| compound | space group | system | theory | computed energy band gap [eV] | lab value |
|---|---|---|---|---|---|
| cubic diamond (carbon) | - | at 15 GPa | HSE06@PBE | 5.37 | C (diamond, Fd-3m) at ambient pressure: band gap = 5.3 eV (300 K) |
| rubidium fluorosilicate | Fm3̄m | using the K₂SiF₆ cell parameters | HSE06@PBE | 10.38 | - |